Computed values

| formula | case | functional | remark | result |
|---|---|---|---|---|
| H-transfer step from adsorbed CH3CNHCH3 to the Rh(111) surface, CH3CNHCH3* → CH3CNHCH2* + H* | - | harmonic transition-state theory on r²SCAN+rVV10//rev-vdW-DF2 | the same calculation in rev-vdW-DF2 missed its lab check on barriers; the slab's lower magnetic state isn't used | log10 of the forward rate coefficient in s⁻¹ at 200 °C 5.5; log10 of the forward rate coefficient in s⁻¹ at 300 °C 6.7; log10 of the forward rate coefficient in s⁻¹ at 400 °C 7.6; log10 kb (s⁻¹ per site, unit coverages) at 300 °C 5.5 |
| hydroxylated α-Al2O3(0001), with 15.3 bridging OH per nm² | C atom (in C13H17HfO; bonded to 3 C) of the adsorbed product of the step O-H* + Hf(MeCp)2Me(OMe) → O-Hf(MeCp)2(OMe)* + CH4, coverage 0.73 per nm² | r²SCAN ΔSCF on r²SCAN+rVV10 geometries | not checked against measurements; the product may have lower forms | core-level C 1s binding-energy shift (relative to C bonded to 3 C and Hf in gaseous Hf(MeCp)2Me(OMe)) -2.70 eV; initial-state part of the C 1s shift (relative to C bonded to 3 C and Hf in gaseous Hf(MeCp)2Me(OMe)) -1.87 eV; final-state (screening) part of the C 1s shift (relative to C bonded to 3 C and Hf in gaseous Hf(MeCp)2Me(OMe)) -0.83 eV |
| MgO (magnesium oxide) | O-site N, 1 × 10²⁰ cm⁻³ neutral defects, each with 1 unpaired spin | HSE06 (partly with r²SCAN force constants) + T-matrix and Boltzmann transport | the same calculation in r2SCAN missed its lab check; leaves out scattering by the defect's spin or reorientation; the change in the bonds probably reaches beyond the atoms calculated | reduction in lattice thermal conductivity at 300 K 16 %; defect contribution to the thermal resistivity at 300 K 3.5 m K/kW |
| reduced-density amorphous InGaZnO4 (ρ = 4.75 g cm⁻³) | O atom (bonded to 3 In at 2.05 to 2.15 Å), pristine, quenched model 6 | r2SCAN | such values missed their lab check; a learned potential made the glass | C_Q (e²qQ/h) of ¹⁷O 5.31 MHz; asymmetry ηQ of the quadrupole coupling tensor 0.60 |